Computed values

According to PBEsol, Mg3ZnNi2In3 (P-62m, #189) has a lowest optical phonon at the zone centre (negative if imaginary) of 74.50 cm⁻¹.
At the MACE-MPA-0 (machine-learned potential) level, Ag2AsGaO4 (P-3m1, #164) shows a lowest optical phonon at the zone centre (negative if imaginary) of -74.30 cm⁻¹.
At the EAM (force field) level, hcp Ru (P63/mmc) (-1.5% uniaxial strain along [11-20]) shows a lowest optical phonon at the zone centre (negative if imaginary) of 145.2 cm⁻¹.
According to r2SCAN, ScReNi4 (F-43m) has a lowest optical phonon at the zone centre (negative if imaginary) of 82.37 cm⁻¹.
According to PET-OMat-S (machine-learned potential), VZnAl2 (I-4m2, #119) has a lowest optical phonon at the zone centre (negative if imaginary) of 166.1 cm⁻¹.
At the vdW-DF2 level, IrAlF6 (R-3, #148) shows a lowest optical phonon at the zone centre (negative if imaginary) of 161.9 cm⁻¹.
At the PBEsol level, BaLa2Zn2 (Cmmm, #65) shows a lowest optical phonon at the zone centre (negative if imaginary) of 40.24 cm⁻¹.
At the PET-MAD-S 1.6 (machine-learned potential) level, TiTaNbIr (F-43m, #216) (-1.5% (001) biaxial strain, out-of-plane dimension fixed) shows a lowest optical phonon at the zone centre (negative if imaginary) of 137.1 cm⁻¹.
According to LDA, CuIn4AlTe8 (P-42m, #111) has a lowest optical phonon at the zone centre (negative if imaginary) of 32.85 cm⁻¹.
At the PBEsol level, MoTiSiGe3 (C2) shows a lowest optical phonon at the zone centre (negative if imaginary) of 115.4 cm⁻¹, an electron-phonon coupling constant λ of 0.532 and an electrons' mean free path at 300 K of 4.249 nm.
At the r2SCAN level, macedonite (PbTiO3) shows a lowest optical phonon at the zone centre (negative if imaginary) of 98.84 cm⁻¹.
At the PET-OMat-S (machine-learned potential) level, PtCd5 (P-6m2, #187) shows a lowest optical phonon at the zone centre (negative if imaginary) of 21.59 cm⁻¹.
According to PBEsol, BaS3 (Aea2) (+2.4% uniaxial strain along [010], other dimensions held) has a lowest optical phonon at the zone centre (negative if imaginary) of 46.31 cm⁻¹.
At the PBEsol level, SrAg2PbGe (Imm2, #44) shows a lowest optical phonon at the zone centre (negative if imaginary) of 56.93 cm⁻¹.
At the PET-OMat-S+D3(BJ) (machine-learned potential) level, HP1-SiS2 ([010] axis strained by +2.4%, remaining dimensions unchanged) shows a lowest optical phonon at the zone centre (negative if imaginary) of 79.58 cm⁻¹.
According to PBEsol, Sn5SSe3Te (R3m, #160) has a lowest optical phonon at the zone centre (negative if imaginary) of 23.25 cm⁻¹.
According to PBEsol, SrRu2S4O2 (C2, #5) (biaxially strained by +1% in the (001) plane) has a lowest optical phonon at the zone centre (negative if imaginary) of 44.75 cm⁻¹.
According to PET-OMat-S (machine-learned potential), NaSbSe2 (R-3m, #166) (biaxially strained by -1.5% in the (11-20) plane) has a lowest optical phonon at the zone centre (negative if imaginary) of 58.45 cm⁻¹.
According to r2SCAN, TaPd (P4/nmm, #129) (+3% (001) biaxial strain, out-of-plane dimension fixed) has a lowest optical phonon at the zone centre (negative if imaginary) of 119.0 cm⁻¹.
According to PBEsol, TiIrCoGe (I-4m2, #119) has a lowest optical phonon at the zone centre (negative if imaginary) of 117.9 cm⁻¹.
At the HSE06 level, Ti6O (P-31m) (+2% uniaxial strain along [11-20]) shows a lowest optical phonon at the zone centre (negative if imaginary) of 172.2 cm⁻¹.
At the PET-OMat-S (machine-learned potential) level, MoRh3Al2 (P4/mmm) shows a lowest optical phonon at the zone centre (negative if imaginary) of 113.3 cm⁻¹.
At the SevenNet-0 (machine-learned potential) level, Al4ZnGa (P4/mmm) shows a lowest optical phonon at the zone centre (negative if imaginary) of -30.90 cm⁻¹.
At the PBEsol level, MgCuP (F-43m) shows a lowest optical phonon at the zone centre (negative if imaginary) of 132.1 cm⁻¹ and a birefringence (extraordinary less ordinary index) of 0.000.